Relaxed structures from a DFT study of C on Ge's site next to S on Ge's site in Ge (Fd-3m)

They can include metastable forms and reference structures, such as a clean host or a free molecule. Learned potentials proposed many of the starting structures, and made any amorphous part.

A periodic cell (CGe254S), relaxed in r2SCAN:
256
Lattice="-11.352 11.352 11.352 11.352 -11.352 11.352 11.352 11.352 -11.352" pbc="T T T"
Ge 12.763 9.934 -9.929
Ge 8.504 8.537 -8.505
Ge 11.34 11.359 -8.514
Ge 7.094 7.099 -7.095
Ge 12.747 7.119 -7.095
Ge 9.864 10.004 -7.083
Ge 6.956 13.101 -6.956
C 6.05 14.566 -6.051
Ge 8.512 5.681 -5.675
Ge 14.174 5.692 -5.678
Ge 5.67 8.51 -5.671
Ge 11.313 8.56 -5.682
Ge 8.415 11.485 -5.689
Ge 6.956 15.471 -4.587
Ge 7.103 4.254 -4.252
Ge 12.763 4.268 -4.255
Ge 18.444 4.255 -4.254
Ge 4.254 7.085 -4.255
Ge 9.914 7.12 -4.26
Ge 15.605 7.096 -4.257
Ge 7.058 9.978 -4.284
Ge 9.929 12.771 -4.257
Ge 4.256 18.444 -4.257
S 4.134 12.649 -4.135
Ge 8.415 14.203 -2.971
Ge 5.688 16.93 -2.971
Ge 8.529 2.84 -2.823
Ge 14.187 2.843 -2.836
Ge 5.68 5.671 -2.836
Ge 11.341 5.692 -2.836
Ge 17.021 5.673 -2.838
Ge 2.817 8.467 -2.818
Ge 14.187 8.513 -2.836
Ge 8.487 8.551 -2.84
Ge 5.601 11.294 -2.78
Ge 2.779 14.116 -2.78
Ge 7.058 12.798 -1.464
Ge 4.283 15.573 -1.464
Ge 7.105 1.417 -1.412
Ge 12.771 1.42 -1.417
Ge 18.443 1.42 -1.412
Ge 4.26 4.252 -1.42
Ge 9.956 4.257 -1.396
Ge 15.609 4.255 -1.412
Ge 1.4 7.065 -1.401
Ge 7.096 7.099 -1.422
Ge 12.77 7.092 -1.412
Ge 4.195 9.885 -1.371
Ge 9.933 9.94 -1.426
Ge 1.37 12.71 -1.371
Ge 1.425 18.448 -1.426
Ge 2.835 -0.002 0.001
Ge 8.529 -0.002 0.011
Ge 14.195 0.006 -0.003
Ge 19.865 0.007 0.011
Ge 0.003 2.837 -0.004
Ge 5.679 2.834 0.001
Ge 11.397 2.844 0.038
Ge 17.036 2.847 0.012
Ge 2.842 5.662 0.006
Ge 8.522 5.679 0.003
Ge 14.196 5.676 0.011
Ge -0.008 8.507 0.007
Ge 5.68 8.499 0.015
Ge 11.35 8.515 0
Ge 2.817 11.332 0.047
Ge 8.487 11.355 -0.036
Ge -0.016 14.195 0.015
Ge 5.67 14.185 0.005
Ge 2.84 17.002 -0.037
Ge 0 19.865 0
Ge 12.777 -1.412 1.418
Ge -1.419 1.429 1.418
Ge 4.256 1.416 1.418
Ge 9.957 1.422 1.437
Ge 15.608 1.419 1.422
Ge 1.422 4.25 1.42
Ge 7.098 4.257 1.418
Ge -1.423 7.092 1.422
Ge 4.253 7.086 1.428
Ge 9.946 7.089 1.425
Ge 1.4 9.915 1.449
Ge 7.096 9.936 1.416
Ge 12.77 9.927 1.423
Ge -1.429 12.768 1.428
Ge 4.254 12.77 1.43
Ge 9.914 12.774 1.394
Ge 1.421 15.611 1.416
Ge 4.259 18.429 1.394
Ge -1.426 18.461 1.425
Ge 18.434 -1.348 1.487
Ge 12.841 4.245 1.487
Ge 5.677 -0.015 2.822
Ge 2.837 2.832 2.841
Ge 8.518 2.837 2.839
Ge -2.838 2.851 2.837
Ge 0.014 5.681 2.833
Ge 5.679 5.671 2.843
Ge 11.374 5.667 2.847
Ge -2.834 8.529 2.833
Ge 8.522 8.511 2.835
Ge 14.196 8.503 2.838
Ge 5.68 11.35 2.843
Ge 11.341 11.35 2.822
Ge -2.844 14.194 2.843
Ge 2.835 14.195 2.843
Ge 8.512 14.189 2.833
Ge -0.004 17.037 2.835
Ge 5.674 17.027 2.833
Ge 2.835 19.856 2.822
Ge 14.191 -2.801 2.864
Ge 11.388 0.003 2.864
Ge 17.04 0.133 2.936
Ge 14.322 2.851 2.936
Ge 2.842 8.508 2.852
Ge -0.007 11.357 2.852
Ge 4.254 -1.426 4.246
Ge 7.091 1.414 4.248
Ge -1.417 4.277 4.237
Ge -4.238 7.098 4.237
Ge 12.773 -4.253 4.255
Ge 9.935 -1.416 4.255
Ge 15.635 -1.373 4.293
Ge 1.411 1.42 4.26
Ge 12.815 1.446 4.293
Ge 4.253 4.255 4.259
Ge 9.936 4.258 4.257
Ge 12.841 7.027 4.269
Ge 1.422 7.094 4.265
Ge 7.098 7.096 4.257
Ge -1.421 9.937 4.265
Ge 4.261 9.934 4.262
Ge 9.956 9.91 4.257
Ge -4.26 12.769 4.259
Ge 1.419 12.776 4.262
Ge 7.103 12.766 4.26
Ge -1.419 15.613 4.257
Ge 4.251 15.618 4.26
Ge 15.938 4.119 4.395
Ge 11.336 -2.853 5.671
Ge 5.671 -2.839 5.672
Ge 2.835 -0.002 5.671
Ge 8.508 -0.002 5.671
Ge -0.013 2.847 5.667
Ge 5.675 2.839 5.675
Ge 11.346 2.833 5.681
Ge 14.322 5.578 5.663
Ge -2.838 5.677 5.663
Ge 2.837 5.673 5.682
Ge 8.518 5.676 5.677
Ge -5.668 8.502 5.667
Ge 0.003 8.518 5.678
Ge 5.679 8.513 5.68
Ge 11.397 8.476 5.67
Ge 8.529 11.337 5.674
Ge -2.842 11.352 5.682
Ge 2.841 11.356 5.679
Ge -5.676 14.191 5.675
Ge -0.002 14.194 5.68
Ge 5.676 14.191 5.676
Ge 14.131 -0.057 5.751
Ge 9.923 -4.266 7.098
Ge 1.416 -1.418 7.094
Ge 7.089 -1.418 7.091
Ge 4.253 1.422 7.092
Ge 9.921 1.418 7.097
Ge 12.815 4.222 7.068
Ge 1.411 4.255 7.094
Ge 7.091 4.266 7.1
Ge -1.419 7.096 7.085
Ge 4.256 7.096 7.098
Ge 9.957 7.077 7.092
Ge -4.261 9.927 7.094
Ge 1.422 9.937 7.096
Ge 7.105 9.926 7.097
Ge -7.093 12.769 7.092
Ge -1.419 12.771 7.098
Ge 4.259 12.774 7.098
Ge 9.933 12.768 7.095
Ge 12.722 -1.467 7.156
Ge 11.345 -5.69 8.509
Ge 8.499 -2.844 8.509
Ge 0.002 0.006 8.508
Ge 5.672 0.004 8.51
Ge 11.304 -0.02 8.534
Ge 2.835 2.843 8.516
Ge 8.508 2.843 8.516
Ge 11.388 5.65 8.512
Ge -0.012 5.676 8.507
Ge 5.677 5.692 8.529
Ge -8.509 8.517 8.508
Ge -2.839 8.503 8.507
Ge 2.836 8.513 8.516
Ge 8.529 8.504 8.516
Ge -5.672 11.35 8.516
Ge -0.002 11.351 8.516
Ge 5.68 11.35 8.516
Ge 11.35 11.35 8.516
Ge -8.511 14.187 8.51
Ge 8.51 14.184 8.514
Ge 9.931 -7.102 9.929
Ge 7.087 -4.258 9.929
Ge 4.255 -1.415 9.93
Ge 1.416 1.42 9.932
Ge 7.089 1.424 9.932
Ge -1.488 4.245 9.862
Ge 4.254 4.268 9.94
Ge 9.935 4.259 9.93
Ge -4.27 7.027 9.862
Ge 1.412 7.092 9.933
Ge -7.095 9.931 9.932
Ge -1.423 9.927 9.933
Ge 4.257 9.934 9.935
Ge 9.929 9.934 9.94
Ge -9.93 12.77 9.93
Ge 9.902 -1.437 9.951
Ge 7.094 7.119 9.956
Ge 8.518 -5.671 11.337
Ge 5.673 -2.834 11.348
Ge -0.039 2.844 11.306
Ge -2.848 5.667 11.329
Ge -5.671 8.476 11.306
Ge 2.835 -0.001 11.353
Ge 8.499 0.005 11.358
Ge 5.671 2.843 11.353
Ge 2.835 5.692 11.362
Ge 8.516 5.685 11.355
Ge 0 8.515 11.353
Ge 5.681 8.56 11.39
Ge 1.395 4.257 12.747
Ge -4.258 9.91 12.747
Ge 7.114 -7.075 12.768
Ge 4.266 -4.256 12.77
Ge 7.087 -1.415 12.772
Ge 4.253 1.419 12.77
Ge -4.258 4.258 12.767
Ge 7.094 4.261 12.77
Ge -1.426 7.089 12.757
Ge 4.259 7.12 12.789
Ge 5.688 -5.675 14.189
Ge 5.669 0 14.193
Ge 2.822 2.84 14.174
Ge -0.004 5.679 14.181
Ge 5.674 5.681 14.191
Ge -2.836 8.511 14.181
Ge 4.257 -1.425 15.612
Ge 1.411 1.417 15.598
Ge -1.419 4.257 15.605
Ge 4.251 4.254 15.6
Ge -4.258 7.096 15.605
Ge 2.835 -0.002 17.023
Ge -0.002 2.834 17.024
Ge -2.844 5.671 17.024
Ge 2.835 5.671 17.023
Ge 1.419 -1.421 18.446
Ge 1.419 4.252 18.443
